Simulation summary

| Formula | Space group | System | Method | Remark | Substitution energy E_sub [eV] |
|---|---|---|---|---|---|
| orthorhombic barium orthosilicate | Pnma | lutetium-for-barium substitution (7-fold site), 1-in-8 replacement | optB88-vdW | doubtful: it includes the strain energy of another functional's geometry | 2.38 |
| CaIrLaSr2 | P4/mmm | manganese-for-iridium substitution, 1-in-6 replacement | r2SCAN meta-GGA | - | 2.26 |
| HfNTa2 | P4/nmm | molybdenum-for-hafnium substitution, 1-in-8 replacement | r2SCAN meta-GGA | - | 2.44 |
| Ga5LaPd | P4/mmm | cerium-for-lanthanum substitution, 1-in-4 replacement | MACE-MPA-0 (machine-learned potential) | - | -0.04 |
| C3Nb5Ta | R3 | titanium-for-tantalum substitution, 1-in-4 replacement | r2SCAN meta-GGA | - | -0.13 |
| zircon-type lanthanum vanadate | - | potassium-for-lanthanum substitution, 1-in-6 replacement | HSE06 hybrid DFT | doubtful | 11.28 |
| NiS6Ti3 | P-31c | hafnium-for-titanium substitution (site 2 of 2), 1-in-12 replacement | DFT (PBEsol) | - | -0.21 |
| CaRh2GaSi | P4/nmm | Zn substituting for Ga, 1 in 6 | MACE-MPA-0 (machine-learned potential) | - | 0.48 |
| Nb3Si2 | P4/mbm | Zn substituting for Nb (6-fold site), 1 in 18 | PET-OMat-S (machine-learned potential) | - | 2.35 |
| As3Ga2In | C2221 | magnesium-for-indium substitution, 1-in-4 replacement | HSE06 hybrid DFT | doubtful: it includes the strain energy of another functional's geometry | 0.43 |
| BBa2GePt6 | R-3m | oxygen-for-boron substitution, 1-in-4 replacement | HSE06 hybrid DFT | doubtful | 0.44 |
| BCaNPd | P4/nmm | barium-for-calcium substitution, 1-in-16 replacement | r2SCAN meta-GGA | - | 1.16 |
| Ge2Hf3 | P4/mbm | manganese-for-germanium substitution, 1-in-12 replacement | HSE06 hybrid DFT | doubtful: it includes the strain energy of another functional's geometry | 2.58 |
| Ge2InLa2 | P4/mbm | gallium-for-indium substitution, 1-in-6 replacement | r2SCAN+SOC | doubtful: it includes the strain energy of another functional's geometry | 0.32 |
| 6R-tantalum disulfide | - | lead-for-tantalum substitution (site 2 of 2), 1-in-8 replacement | r2SCAN+rVV10 | - | 4.99 |
| In2Si2O7 | Fd-3m | Re substituting for In, 1 in 8 | SevenNet-0 (machine-learned potential) | - | 2.99 |
| Al4As5Ga2Sb | R3 | boron-for-gallium substitution (next to 4 As), 1-in-8 replacement | DFT (PBEsol) | - | 1.72 |
| MoS2Se2W | - | chlorine-for-sulfur substitution (next to 2 Mo and 1 W) in a sheet, 1-in-12 replacement | vdW-DF-cx | doubtful: it includes the strain energy of another functional's geometry | 1.27 |
| Fe2PtPdSi2 | P4mm | Cr substituting for Fe, 1 in 8 | AM05 | doubtful: it includes the strain energy of another functional's geometry | 1.08 |
| Al5Ga2P7 | R3m | silicon-for-phosphorus substitution (site 5 of 7), 1-in-21 replacement | DFT (PBEsol) | - | 2.62 |
| AlIn3N8Sc4 | Pmm2 | phosphorus-for-nitrogen substitution (site 3 of 6), 1-in-16 replacement | r2SCAN+D3(BJ)-ATM | - | 3.34 |
| Ga2In3N5 | I-4m2 | phosphorus-for-nitrogen substitution (next to 4 Ga), 1-in-25 replacement | r2SCAN+rVV10 | - | 1.25 |
| Li2SiZn | P-3m1 | gallium-for-zinc substitution, 1-in-18 replacement | DFT (PBEsol) | doubtful | 0.12 |
| Ba2BiTaO6 | R-3 | Li substituting for Ta, 1 in 4 | DFT (PBEsol) | doubtful | 7.94 |